Calculated properties

- ullmannite-type PdSbS, (001)-oriented surface, film 6.3 angstroms in thickness: r²SCAN density of states within about 0.2 eV of the Fermi level 0.432 states/eV per atom
- Ti2CO (R-3m): PBE+U density of states within about 0.2 eV of the Fermi level 0.394 states/eV per atom